Computed values

## hexagonal GaN, B in an interstitial position (Bᵢ), charge state +3
HSE06 hybrid DFT results
remark: from a small supercell, whose images affect the defect strongly
distance from B to N (the 3 nearest N): 1.50 Å
stretching force constant between B and N (the 3 nearest N): 13.1 eV/Å²
distance from B to Ga (the 3 nearest Ga): 2.25 Å
stretching force constant between B and Ga (the 3 nearest Ga): 7.6 eV/Å²